Tl2PBi (space group I-42d), +3% shear strain between [001] and [110] by HSE06 -> D(E) averaged from about 0.2 eV below to about 0.2 eV above EF 0.046 states/eV per atom
SrLi₂Pd (space group #63), lattice parameters set to SrMg₂Pd values by LDA -> D(E) averaged from about 0.2 eV below to about 0.2 eV above EF 0.410 states/eV per atom
Fe8Pt (space group I4/mmm), spins ferromagnetic by GGA-PBEsol -> D(E) averaged from about 0.2 eV below to about 0.2 eV above EF 0.870 states/eV per atom, spin polarization around the Fermi energy 9.40 %, max. atomic spin moment ms 2.461 Bohr magnetons
Mo₃Ru₄Co (space group #35) by vdW-DF -> D(E) averaged from about 0.2 eV below to about 0.2 eV above EF 1.031 states/eV per atom
MoCoPt₂ (space group #123) by v2-sregTM -> D(E) averaged from about 0.2 eV below to about 0.2 eV above EF 1.073 states/eV per atom, average electron speed at the Fermi level 3.011 10⁵ m/s, spin polarization around the Fermi energy 25.54 %, max. atomic spin moment ms 1.304 Bohr magnetons
Nb₅Pb (space group #65), (010) plane strained biaxially by +1% by r²SCAN+SOC -> D(E) averaged from about 0.2 eV below to about 0.2 eV above EF 0.791 states/eV per atom
Zr₂Pt₆B (space group #225) by optB88-vdW -> D(E) averaged from about 0.2 eV below to about 0.2 eV above EF 1.112 states/eV per atom
Fe5CoNi (space group Cm), -4.5% biaxial strain in the (100) plane by optB88-vdW -> D(E) averaged from about 0.2 eV below to about 0.2 eV above EF 0.957 states/eV per atom, spin polarization around the Fermi energy -57.61 %, max. atomic spin moment ms 2.641 Bohr magnetons